Computed values

Task: estimate the r²SCAN+U result for Ba5Ti8ReO23 in P1.
Answer: magnetization M 0.00 Bohr magnetons per atom

Q: What does DFT-PBEsol give for Hf2Ni9Sn in P-3m1?
A: The G is 98 GPa and the tensile modulus is 252 GPa.

Task: estimate the DFT (r2SCAN) result for MgTi3O6 in Ia-3.
Answer: ΔH_f -3.17 eV/atom

Task: estimate the DFT (r2SCAN) result for NdRu2O5 in C2/c (remark: 4f moments left out).
Answer: maximum atomic magnetic moment μ_max 0.31 μB, saturation magnetisation μ_0M_s 0.00 T, absolute value of the spin polarization at E_F 0.00 % and E(lowest non-FM order) − E(FM) -9 meV per magnetic atom

Q: What does r²SCAN+U give for NiMnO3 in Pnnm?
A: The bulk modulus B_0 is 151 GPa.

Task: estimate the DFT (r2SCAN) result for hollandite-type BaRu6O12.
Answer: bulk modulus B_0 151 GPa

Q: What does DFT (r2SCAN) give for Ba4Ca3MgSi4 in Pm?
A: The bulk modulus B_0 is 33 GPa.

Q: What does r²SCAN+rVV10 give for Zr2CO6 in P-1?
A: The calculated E_g^dir is 4.25 eV.